Simulation summary

Calculations on the reaction Si2H6(g) → Si2H5* + H* (dissociative adsorption) at two top atoms that surface each other across a trough (bare Si and bare Si) on otherwise H-covered Si(110) (1.25 nm² cell) with transition-state theory on HSE06-D3(BJ)//r2SCAN+rVV10 (remark: r2SCAN+rVV10 missed its lab check on barriers; a barrierless path may exist) yield a lg(r/s⁻¹) per free surface site, gas → TS, 1 Torr, 600 °C of 4.5, a lg(r/s⁻¹) per free surface site, gas → TS, 1 Torr, 800 °C of 4.2, a lg(r/s⁻¹) per free surface site, gas → TS, 1 Torr, 1000 °C of 4.1, a log10[k(400 °C)/s⁻¹], starting from the adsorbed state of 11.3, a log10[k(600 °C)/s⁻¹], starting from the adsorbed state of 11.4 and a log10[k(800 °C)/s⁻¹], starting from the adsorbed state of 11.4. With B2GP-PLYP-D3(BJ)//ωB97X-D3(BJ), we obtain for the gas-phase dissociation SiF3(OiPr) → SiF3 + OiPr (remark: not checked against measurements) a bond dissociation energy at 0 K of 5.48 eV. Calculations on an O atom (bonded to 1 In and 2 Ga at 1.89 to 2.05 Å) in amorphous multicomponent oxide with In, Ga and Zn cations in a mole ratio of 2:1:1 (defect-free, quenched sample 4) with r2SCAN with semicore states (remark: such values missed their lab check; a learned potential made the glass) yield a NQCC C_Q for ¹⁷O of 3.88 MHz. With DFT (PBEsol), we obtain for anatase TiO2 ((001) film at -3% biaxial strain, space group I41/amd) (remark: not checked against measurements) an elastic strain energy relative to the stress-free state of 52.2 meV per formula unit and a ⟨σ∥⟩ (tension positive) of -8.0 GPa.